Calculated properties

Pt5GaAs (P4/mmm), neutral Ga-on-As antisite, 28-atom cell, from the pure elements / PET-OMat-S (machine-learned potential) / formation energy -0.5 eV
Sc3PdGa2 (P4/mmm, tetragonal) / hybrid DFT (HSE06) / density of states within about 0.2 eV of the Fermi level 0.313 states/eV per atom